We ran vdW-DF2 on CuAgGe₄P₆ [Cm] and found that its E_form is -0.03 eV atom⁻¹. We ran r²SCAN on ScInAl₂N₄ [P-4m2] (-1.2% biaxial strain parallel to (100)) (remark: without LO-TO splitting) and found that its top zone-centre optical mode is 767 1/cm. When TiSiC₂ [P-4m2] is calculated with LDA, the me* is 0.49 m₀. We ran HSE06 on ordered ZnSe₀.₁₂₅Te₀.₈₇₅ [P3m1] (remark: without LO-TO splitting) and found that its top zone-centre optical mode is 223 1/cm. We ran PET-OMAD-S+D3(BJ) (machine-learned potential) on Ba₂GeSiN₄ [I-4] and found that its C44 is 64.22 GPa, its VRH Poisson's ratio is 0.312, its longitudinal wave velocity of the polycrystalline aggregate is 5.707 km s⁻¹, its isotropic aggregate VS is 2.981 km s⁻¹ and its Debye temperature from elastic constants is 406.5 K. We ran r²SCAN on Pb₂ZnSnTe₄ [P4mm] and found that its volume is 31.8 Å³/atom. We ran r²SCAN on NaZr2BiTe2 [R-3m] (at 1.5 GPa) and found that its min. optical phonon freq. at Γ (imag. as negative) is 74.64 1/cm. When In2AlGaP2Sb2 [Cm] (-0.8% biaxial strain in the (010) plane) is calculated with r²SCAN, the min. optical phonon freq. at Γ (imag. as negative) is 43.15 1/cm. When CaB₂C₂ [Pnnm] is calculated with PBEsol (remark: without LO-TO splitting), the top zone-centre optical mode is 1103 1/cm. We ran SOGGA11 on RbNbSe₃ [Cmc2₁] (remark: doubtful: it relaxed to a cell whose proportions differ from the given one's by over 8%) and found that its min. optical phonon freq. at Γ (imag. as negative) is 19.53 1/cm. We ran SevenNet-0 (machine-learned potential) on NbRhPtAg [I-4m2] and found that its volume is 16.1 Å³/atom. We ran SevenNet-0 (machine-learned potential) on Ti₂W [I4/mmm] (+3% biaxial strain parallel to (001)) and found that its volume is 16.4 Å³/atom. When LuFCl2 [C2/c] (at 8 GPa) is calculated with HSE06, the theoretical bandgap is 6.40 eV. We ran r²SCAN on ScIrCoAl [F-43m] and found that its theoretical bandgap is 0.00 eV. When Al₂BAs₃ [P3m1] (under 3 GPa pressure) is calculated with r²SCAN, the volume change is -3.254 %. We ran PBEsol on Na₂SnGeCl₆ [R3] and found that its volume is 27.6 Å³/atom. We ran LDA on Ta2Pd3 [Fmmm] and found that its mean density of states in a window of roughly ±0.4 eV centred on EF is 0.694 states/eV per atom. When La₂PtPd [Fm-3m] is calculated with TPSS, the mean density of states in a window of roughly ±0.2 eV centred on EF is 0.831 states/eV per atom and the average Fermi velocity is 5.301 10⁵ m/s. We ran PBEsol on Hf₄PtPd [P4/mmm] (+1.2% [001] uniaxial strain) and found that its volume is 18.9 Å³/atom. We ran HSE06 on LuCuGe [P6₃mc] and found that its E_form is -0.73 eV atom⁻¹. When Zn₂GaPN₄ [I-4] (+2% biaxial strain parallel to (001)) is calculated with PET-MAD-S 1.6 (machine-learned potential), the strain energy per atom is 6.339 meV atom⁻¹ and the average of the two in-plane principal stresses (tension taken as positive) is 4.690 GPa. We ran GW (G₀W₀@r2SCAN) on ordered BaS₀.₂Se₀.₈ [Immm] (remark: doubtful: differences from other cells or methods may come from unequal k-meshes, smearings or other settings) and found that its theoretical bandgap is 3.14 eV. When InGa₅P₆ [P31m] is calculated with HSE06, the theoretical bandgap is 2.07 eV. We ran PET-MAD-S 1.6 (machine-learned potential) on CuGeTe [Pmn2₁] (remark: without LO-TO splitting) and found that its top zone-centre optical mode is 196 1/cm.